Calculated properties

Formula & Case & Method & Remark & Lower limit of the base-10 logarithm of the rate of uptake on oxidised Cu relative to that on SiO$_{2}$ at 150 °C & Lower limit of the base-10 logarithm of the rate of uptake on oxidised Cu relative to that on SiO$_{2}$ at 250 °C & Lower limit of the base-10 logarithm of the rate of uptake on oxidised Cu relative to that on SiO$_{2}$ at 350 °C & Upper limit of log10 of the uptake rate on oxidised Cu over that on SiO$_{2}$ at 150 °C & Upper limit of log10 of the uptake rate on oxidised Cu over that on SiO$_{2}$ at 250 °C & Upper limit of log10 of the uptake rate on oxidised Cu over that on SiO$_{2}$ at 350 °C \\
\hline
native copper oxide, modeled as Cu$_{2}$O(100) with 5.6 bridging OH groups per nm², versus amorphous SiO$_{2}$ with 4.1 OH groups per nm² & initial uptake of tricarbonyl(trimethylenemethane)ruthenium after the inhibitor trimethoxy(propyl)silane (100 Pa; a full layer wherever it stays), precursor at 10 Pa & transition-state theory on HSE06-D3(BJ)//r²SCAN+rVV10 (no better than guessing on published processes) & r2SCAN+rVV10 missed its lab check on sticking probabilities; first steps on ideal surfaces, not a film's selectivity; one patch of a glass that a learned potential made; the limits are for a further step that takes 1 s or no time; the reference surface relaxed to a lower form; the slab has a lower form; this approach missed its lab check on selectivity; uptake on oxidised Cu may be too low & -7.8 & -8.4 & -7.6 & -1.9 & 0.8 & 2.8 \\